First-principles data

TaTlO3 [Pm-3m] by r2SCAN meta-GGA (remark: with most of the surface rearranged) → Wulff-averaged surface energy 0.49 J/m2, area fraction of the dominant facet family in the Wulff shape 100 %, degree of flatness of the equilibrium particle shape 1, elongation of the equilibrium crystal shape 1, sphericity of the equilibrium crystal shape 0.95, energy of formation of a 5 nm nanocrystal -2.331 eV atom⁻¹